Compound & Symmetry & System & Functional & Remark & Result \\
\hline
AlHgCdCuS4 & I-4, No. 82 & - & DFT-r2SCAN & - & mean electron mass 0.16 electron masses \\
Rh3CoNi3Al7 & P1 & neutral Ni-on-Al antisite (site 4 of 7), 28-atom cell & DFT-r2SCAN & - & density of states within about 0.4 eV of the Fermi level 0.519 states/eV per atom \\
potassium platinum fluoride KPtF$_{6}$ & R$\bar{3}$m & (11$\bar{2}$0) facet, film 3.8 angstroms in thickness & SOGGA & - & work function 7.9 eV \\
intermetallic Au$_{2}$Zn$_{3}$(100) surface & Fdd2 & film 9.2 angstroms in thickness & MACE-MPA-0 (machine-learned potential) & - & surface energy 0.6 J/m² \\
Ga$_{4}$In$_{4}$As$_{7}$Sb & Pm & point defect V$_\text{In}^{×}$ (site 4 of 4), 32-atom host supercell, chemical potentials taken from the elemental phases & DFT (LDA) & doubtful: it includes the strain energy of another functional's geometry & defect formation energy 3.2 eV \\
intermetallic Sr$_{3}$Ga$_{3}$Al$_{2}$ & P2$_{1}$/m & point defect V$_\text{Sr}^{×}$ (15-fold site), 32-atom host supercell, chemical potentials taken from the elemental phases & DFT-HSE06 & doubtful: it includes the strain energy of another functional's geometry & defect formation energy 2.1 eV \\
intermetallic V$_{5}$WRu$_{4}$(110) surface & P4/mmm & film 6.3 angstroms in thickness & DFT-HSE06 & - & density of states within about 0.2 eV of the Fermi level 0.581 states/eV per atom \\
intermetallic Nb$_{2}$Pd & P4/nmm & - & MGGAC & - & density of states within about 0.4 eV of the Fermi level 0.797 states/eV per atom \\
Ti2Ru & I4/mmm & (100) surface, 6.1 Å film & DFT-PBEsol & - & work function 3.8 eV \\
indium aluminum arsenide InAl$_{3}$As$_{4}$ & P3m1 & (11$\bar{2}$0) facet, film 4.1 angstroms in thickness & DFT (LDA) & - & ionization potential 5.6 eV \\
GeSi$_{7}$ & C2/m & point defect Si$_\text{i}^{×}$, 48-site supercell, μ_Ge at the Ge-rich limit & vdW-DF3-opt2 & doubtful: it includes the strain energy of another functional's geometry & defect formation energy 3.7 eV \\
YScN2 & I41/amd & (110) surface, 6.6 Å film & r2SCAN+D3(BJ)-ATM & - & ionization potential 3.2 eV \\
Hf4ZrCN4 & I4mm & O substituting for N (site 1 of 4), 1 in 20 & DFT-PBEsol & - & substitution energy -1.3 eV \\
sodium tin selenide Na$_{4}$SnSe$_{4}$ & P$\bar{4}$2$_{1}$c & (001) facet, film 3.6 angstroms in thickness & TM & - & electron affinity 3.5 eV \\
intermetallic TaZn$_{2}$ & P6$_{3}$/mmc & point defect Ga$_\text{Zn}$ (6-fold site), 4.17% Ga doping & DFT-HSE06 & doubtful: the average over energy may be far from the value at the Fermi level itself, and can even change the other way & density of states within about 0.4 eV of the Fermi level 0.344 states/eV per atom \\
hafnium zirconium nitride HfZr$_{2}$N & Immm & - & r2SCAN+SOC & - & density of states within about 0.2 eV of the Fermi level 0.476 states/eV per atom; mean Fermi velocity 4.044 10⁵ m/s \\
barium hafnium manganese oxide Ba$_{3}$Hf$_{2}$MnO$_{9}$ & P$\bar{3}$m1 & point defect V$_\text{O}^{×}$ (next to 1 Hf and 1 Mn), 30 atoms per supercell & DFT-HSE06 & - & calculated widest gap near the Fermi level 2.237 eV; calculated gap between filled and empty levels 2.237 eV; net spin moment of the cell 8 μB; largest spin moment on one atom 3.431 μB \\
Cd4SiSe6 & Cc & Al substituting for Si, 1 in 4 & DFT-r2SCAN & - & substitution energy 0.3 eV \\
MoRu3Si2 & P4/mmm & (101) surface, 11.0 Å film & MS1 & - & work function 4.3 eV \\
silver indium titanium sulfide AgInTiS$_{3}$ & Cmcm & (010) facet, film 7.6 angstroms in thickness & DFT-r2SCAN & - & mean distance to the nearest neighbour 2.437 Å; distance between the film's outermost nuclei 5.235 Å; shortest distance between two atoms 2.324 Å \\
intermetallic Co$_{3}$NiAl$_{4}$ & P4/mmm & point defect V$_\text{Al}^{×}$ (next to 8 Co), 32 atoms per supercell & HSE12s & - & density of states within about 0.4 eV of the Fermi level 0.216 states/eV per atom; spin polarisation near the Fermi level -6.43 %; largest spin moment on one atom 1.763 μB \\
La5Si2Sb & Fmmm & - & DFT-r2SCAN & doubtful: the cells may differ in a second way, such as a distortion that only some of them made, so their differences needn't come from the stated change & density of states within about 0.4 eV of the Fermi level 1.121 states/eV per atom \\
Pt$_{5}$Se$_{7}$Te$_{3}$ & Cm & sheet, 2-layer & HSE06+D3(BJ) & - & calculated band gap 0.3 eV \\
intermetallic RhCo$_{5}$Pt$_{2}$ & I4/mmm & point defect V$_\text{Rh}^{×}$, 32 atoms per supercell & r2SCAN+rVV10 & - & density of states within about 0.4 eV of the Fermi level 0.817 states/eV per atom; spin polarisation near the Fermi level -65.87 %; net spin moment of the cell 47.26 μB; largest spin moment on one atom 2.197 μB \\
HfGeO$_{4}$ & C2/c & point defect Si$_\text{Ge}$, site fraction 1/4 & DD-RSH-CAM & - & calculated widest gap near the Fermi level 7.538 eV; calculated gap between filled and empty levels 7.538 eV \\
intermetallic Pt$_{2}$SnBi & - & (001) film, ~15 Å slab cut parallel to {10-10} of the hexagonal parent structure, with P occupying the outermost Bi sites & DFT-PBEsol & - & mean distance to the nearest neighbour 2.680 Å; height between the outermost atoms 12.09 Å; distance from a replaced site to the nearest atom of the rest of the film 2.571 Å \\
strontium copper oxide Sr$_{3}$Cu$_{2}$O$_{5}$ & Immm & - & DFT-HSE06 & - & density of states within about 0.4 eV of the Fermi level 0.151 states/eV per atom \\
intermetallic MgScRhPt(110) surface & F$\bar{4}$3m & film 8.9 angstroms in thickness & DFT (LDA) & - & work function 4.4 eV \\
FeNiTe & P-3m1 & - & rVV10 & - & energy of formation 0.0 eV per atom \\
intermetallic Zr$_{3}$In$_{2}$Al & P4/mmm & - & AM05 & - & density of states within about 0.4 eV of the Fermi level 0.724 states/eV per atom \\
Ca2Pd4SnSi3 & P-4m2 & Al substituting for Si (5-fold site), 1 in 12 & DFT-PBEsol & - & substitution energy 0.3 eV \\
intermetallic Ba$_{2}$Au & I4$_{1}$/amd & point defect Zn$_\text{Au}$, site fraction 1/8 & DFT-r2SCAN & - & substitution energy 1.7 eV \\